{"compound": "amorphous SiO2 with 4.1 OH/nm²", "system": "reaction [C2H3O2]* + Ti(NMe2)4 → NMe2* + [C2H3O2]Ti(NMe2)3 (Ti(NMe2)4 = tetrakis(dimethylamido)titanium) at a full inhibitor layer of acetic acid (bound by AcOH + OH* → C2H3O2* + H2O; 3.4 per nm²), less one molecule per cell,, 1.45 nm² cell", "method": "r2SCAN+rVV10", "remark": "an unconfirmed saddle; one patch of a glass that a learned potential made; the slab has a lower form", "QTAIM charge of the reacting Si atom at the transition state [e]": 3.31, "QTAIM charge of the reacting O atom at the transition state [e]": -1.42, "QTAIM charge of the reacting Ti atom at the transition state [e]": 2.06, "QTAIM charge of the reacting N atom at the transition state [e]": -1.20}
{"compound": "the gas-phase reaction MoOCl4 + C6H5OH → Mo(OC6H5)(OH)Cl4", "system": "second reactant: a molecular model of a phenolic hydroxyl; surface modeled: an oxidised carbon mask, or a resist", "method": "transition-state theory with Eckart tunneling on r2SCAN-D4//ωB97X-D3(BJ)", "remark": "not checked against measurements", "log10(k_∞/cm³ molecule⁻¹ s⁻¹) at 100 °C": -25.4, "log10(k_∞/cm³ molecule⁻¹ s⁻¹) at 200 °C": -23.5, "log10(k_∞/cm³ molecule⁻¹ s⁻¹) at 300 °C": -22.1, "log10(k_∞/cm³ molecule⁻¹ s⁻¹) at 400 °C": -21.2}
{"compound": "amorphous InGaZnO4 with 6.9 OH groups/nm²", "system": "surface Ga atom (bonded to 4 O; 2.5 Å below the surface's top heavy atom; one of 2 alike)", "method": "HSE06 ΔSCF on r2SCAN+rVV10 geometries", "remark": "its lab check passed, but had no case like this; one small patch, and a learned potential made the glass; the surface is metastable, as it has a lower form", "Ga 2p3/2 relative binding energy (substrate line set to zero) [eV]": 0.54}
{"compound": "gas-phase reaction RhCp(C2H4)2 + NH3 → Rh(NH2)(C2H4)2 + CpH", "method": "ωB97M-V//PBE0-D3(BJ)", "remark": "not checked against measurements; the saddle lies below the separated products; the barrier from the reactants' complex may be much higher", "one-step barrier height in enthalpy at 298 K with respect to the free reactants [kJ mol⁻¹]": 165.2, "ΔG^‡ at 298 K, 1 bar for one step, referenced to isolated reactants [kJ mol⁻¹]": 213, "ΔG^‡ at 500 K, 1 bar for one step, referenced to isolated reactants [kJ mol⁻¹]": 246, "ΔG^‡ at 700 K, 1 bar for one step, referenced to isolated reactants [kJ mol⁻¹]": 278}
{"compound": "gas-phase dissociation WCpH⁺ → WCp + H⁺", "method": "ωB97M-V//ωB97X-D3(BJ)", "remark": "not checked against measurements; a ground state's spin is unsure; a structure keeps a stray imaginary mode", "D(0 K) [eV]": 10.77}
{"compound": "Ta solutes at the symmetric Σ11 (113)[1-10] tilt boundary in fcc Ir", "system": "substituting for Ir, 1.17 solute atoms per nm²", "method": "LAK + Landauer transport", "remark": "the same calculation in r2SCAN missed its lab check on pure metals' clean boundaries; may not be converged", "increase in resistance-area product over the clean boundary [fΩ m²]": 0.079, "area-normalized resistance [fΩ m²]": 0.377, "mean electron reflection probability [%]": 43.0, "area-normalised Landauer conductance, G/A [×10¹⁵ S/m²]": 1.141}
{"compound": "monoclinic HfO2(010) between TiN(001) electrodes with 7.5 more O per nm²", "system": "O atom (bonded to 3 Hf at 1.99 to 2.23 Å; 2.2 Å from the defect's centre; 3.8 Å into the monoclinic HfO2(010) from the electrode's outer plane) at an O vacancy (1.6 Å into the monoclinic HfO2(010) from the electrode's outer plane) in a stack", "method": "PBEsol ΔSCF on r2SCAN geometries", "remark": "atoms' shifts narrowly missed their lab check; one small model of the interface; a lower structure may be missing; the shift's zero is unsure by a few tenths of an eV", "O 1s BE shift (zero at the mean line of defect-free monoclinic HfO2(010), 3–5.5 Å from the metal) [eV]": 0.30, "O 1s binding energy shift due to initial-state effects, taking as reference the mean line 3 to 5.5 Å from the metal in the defect-free monoclinic HfO2(010) film [eV]": 0.34, "final-state contribution to the O 1s core-level shift relative to the average line 3 to 5.5 Å from the metal in defect-free monoclinic HfO2(010) [eV]": -0.04}
{"compound": "diamond cubic Si", "space_group": "Fd-3m", "system": "Te on Si's site next to interstitial O, charge +2, C1 but nearly Cs symmetry, local vibrational mode: the highest of 2, an asymmetric Si-O-Si stretch", "method": "HSE06 at r2SCAN's lattice", "harmonic mode frequency ω (64-site supercell, Brillouin zone sampled at one point) [1/cm]": 1140}